DFT results

nitrogen incorporated in place of oxygen in an amorphous In-Zn-O network (In-to-Zn ratio of 1 to 2), at an O site originally bonded to Zn at 1.88 Å, In at 2.03 Å, In at 2.05 Å
functional: HISS
remark: a learned potential made the glass; not checked against measurements, and a related check on crystals missed; a single hole may be bound too weakly; one site in one model
effective correlation energy U: 0.40 eV

O interstitial in amorphous InGaZnO4, at a site where it rests at charge 0 as a peroxide ion, with O bonded to In at 2.22 Å, and O bonded to Ga at 1.92 Å, Ga at 2.08 Å, In at 2.39 Å
functional: r2SCAN
remark: a learned potential made the glass; not checked against measurements, and a related check on crystals missed; a single hole may be bound too weakly; one site in one model; includes a lasting rearrangement of the glass
effective correlation energy U: 0.14 eV

O at an interstitial site in amorphous In-Ga-Zn oxide (In:Ga:Zn = 3:2:1 at. ratio), at a site where it rests at charge 0 as a peroxide ion, with O bonded to Ga at 1.93 Å, In at 2.28 Å, and O bonded to In at 2.25 Å
functional: r2SCAN
remark: a learned potential made the glass; not checked against measurements, and a related check on crystals missed; a single hole may be bound too weakly; one site in one model; includes a lasting rearrangement of the glass; a lower form of another sort isn't counted
effective correlation energy U: -1.41 eV

an O vacancy near the interface of orthorhombic Hf0.5Zr0.5O2(100) on amorphous SiO2, 5.8 Å into the amorphous SiO2 from interface 2, at a site bonded to 2 Si
functional: r2SCAN
remark: one site in one model; the same calculation in HSE06 missed its lab check
spacing of the (q/q−1) and (q+1/q) charge transition levels, U_eff = ε(q/q−1) − ε(q+1/q), at q = +1: -0.21 eV

substitutional Si at the C site near the interface between SiO2 and the polar faces of 4H-SiC, 0.4 Å into the 4H-SiC from interface 2, the C face, (000-1), of 4H-SiC against SiO2, at a site bonded to 4 Si
functional: HSE06
remark: one site in one model; includes a wider rearrangement of the stack; not converged with the cell's size; this method missed its lab check
spacing of the (q/q−1) and (q+1/q) charge transition levels, U_eff = ε(q/q−1) − ε(q+1/q), at q = -1: -1.90 eV

Ga on As's site near the interface of pseudomorphic Al0.25Ga0.75As on GaAs(001), 4.9 Å into the Al0.25Ga0.75As from interface 1, at a site bonded to 1 Al + 3 Ga
functional: r2SCAN
remark: one site in one model; the same calculation in HSE06 missed its lab check
spacing of the (q/q−1) and (q+1/q) charge transition levels, U_eff = ε(q/q−1) − ε(q+1/q), at q = 0: 0.30 eV
spacing of the (q/q−1) and (q+1/q) charge transition levels, U_eff = ε(q/q−1) − ε(q+1/q), at q = -1: 0.36 eV

near-interface Ge dangling bond with three Ge back-bonds at Al2O3/Ge(001), 0.5 Å into the Ge from interface 2, the lower (001) face of Ge against Al2O3
functional: HSE06
remark: one site in one model; this method failed its lab check on Si and SiC
spacing of the (q/q−1) and (q+1/q) charge transition levels, U_eff = ε(q/q−1) − ε(q+1/q), at q = 0: 0.40 eV

interstitial-type H defect near the boundary of non-crystalline HfO2 on non-crystalline InGaZn4O7, 6.4 Å into the amorphous InGaZn4O7 from interface 2, bonded to 1 O at charge +1, bonded to 1 Ga at charge -1
functional: r2SCAN
remark: one site in one model; the same calculation in HSE06 missed its lab check
spacing of the (q/q−1) and (q+1/q) charge transition levels, U_eff = ε(q/q−1) − ε(q+1/q), at q = 0: -3.48 eV

O at an interstitial site in amorphous In-Ga-Zn oxide (In:Ga:Zn = 2:3:1 at. ratio), at a site where it rests at charge 0 as a peroxide ion, with O bonded to In at 2.11 Å, In at 2.17 Å, and O bonded to In at 2.12 Å, In at 2.12 Å
functional: HSE06
remark: a learned potential made the glass; not checked against measurements, and a related check on crystals missed; a single hole may be bound too weakly; one site in one model; a lower form of another sort isn't counted
effective correlation energy U: -0.64 eV

N on O's site in amorphous In-Ga-Zn oxide (In:Ga:Zn = 1:3:2), at an O site originally bonded to Ga at 1.82 Å, Ga at 1.88 Å, Zn at 1.94 Å
functional: r2SCAN
remark: a learned potential made the glass; not checked against measurements, and a related check on crystals missed; a single hole may be bound too weakly; one site in one model
effective correlation energy U: 0.44 eV

single O2 molecule in an interstitial position in amorphous Ga2O3, at a site beside a void where it rests at charge 0 as a triplet O2 molecule, with O bonded to no metal, and O bonded to no metal
functional: HSE06
remark: a learned potential made the glass; not checked against measurements, and a related check on crystals missed; one site in one model
effective correlation energy U: -0.63 eV

V_O near the interface of m-HfO2 (001) over amorphous SiO2, 3.4 Å into the amorphous SiO2 from interface 1, at a site bonded to 2 Si
functional: HISS
remark: one site in one model; the same calculation in HSE06 missed its lab check
spacing of the (q/q−1) and (q+1/q) charge transition levels, U_eff = ε(q/q−1) − ε(q+1/q), at q = +1: -0.45 eV
spacing of the (q/q−1) and (q+1/q) charge transition levels, U_eff = ε(q/q−1) − ε(q+1/q), at q = 0: 3.95 eV
spacing of the (q/q−1) and (q+1/q) charge transition levels, U_eff = ε(q/q−1) − ε(q+1/q), at q = -1: -0.18 eV

near-interfacial V_O in an amorphous ZrO2/Al2O3 bilayer, both layers amorphous, 0.6 Å into the amorphous ZrO2 from interface 2, at a site bonded to 1 Al + 3 Zr
functional: HSE06
remark: one site in one model; a nearby site is lower; a lower state of another sort isn't counted; a lower structure may be missing; this method missed its lab check
spacing of the (q/q−1) and (q+1/q) charge transition levels, U_eff = ε(q/q−1) − ε(q+1/q), at q = +1: -0.05 eV

N on O's site in amorphous In-Ga-Zn oxide (In:Ga:Zn = 2:1:1), at an O site originally bonded to Zn at 1.91 Å, Zn at 1.95 Å, In at 2.18 Å, In at 2.28 Å
functional: HSE06
remark: a learned potential made the glass; not checked against measurements, and a related check on crystals missed; a single hole may be bound too weakly; one site in one model
effective correlation energy U: 0.23 eV

an interstitial O2 molecule in amorphous In-Ga-Zn oxide (In:Ga:Zn = 1:3:6), at a site beside a void where it rests at charge 0 as a triplet O2 molecule, with O bonded to no metal, and O bonded to no metal
functional: HSE06 (relaxed in HSE06)
remark: a learned potential made the glass; not checked against measurements, and a related check on crystals missed; one site in one model
effective correlation energy U: -0.39 eV

nitrogen-on-oxygen substitutional defect in amorphous indium-gallium-zinc oxide (In:Ga:Zn molar ratio of 1:1:4), at an O site originally bonded to Ga at 1.84 Å, Zn at 1.99 Å, In at 2.18 Å, Zn at 2.25 Å
functional: HISS
remark: a learned potential made the glass; not checked against measurements, and a related check on crystals missed; a single hole may be bound too weakly; one site in one model
effective correlation energy U: 0.66 eV